[PET-OMat, by classical dynamics] FeSi17N24 (space group Pm), temperature: 1600: mean linear thermal expansion coefficient from 300 to 1600 K by molecular dynamics with a universal interatomic potential = 4.6 ppm/°C
[r2SCAN] Cd2SnSiP4 (space group I-4), (211) surface: E_surf = 0.81 J/m^2
[HSE06] Ca2Mg2As3 (space group C2/m): calculated band gap Eg = 1.04 eV
[r2SCAN+rVV10] V3SiC (space group Cmcm): atomic volume = 11.4 A^3/atom